## Dy2O3 (space group Ia-3), Na_{i}, growth conditions most conducive to defect formation
r2SCAN with HSE06 band edges results
ΔEf(q = +1) with the Fermi energy at the VBM: -2.28 eV